compound	space group	method	formation energy per atom [eV atom⁻¹]
Cl1 Cu7 Li1 Mo3 O20	Pm	HSE06	-1.11
Ga1 Na1 O2	Pnma	r2SCAN+rVV10	-2.07
As4 Ca4 Sn1	P2_1	r2SCAN+rVV10	-1.11
B1 Co8 P3 Pt16	P4mm	r²SCAN	-0.20